YLuCl3F3 (space group Fmm2); PET-MAD-S 1.6 (machine-learned potential) (remark: doubtful: the cell and its end members may not have kept one structure); energy relative to the composition-weighted average of YLuF₆ and YLuCl₆ in their Fm3̄m forms -8.247 meV per atom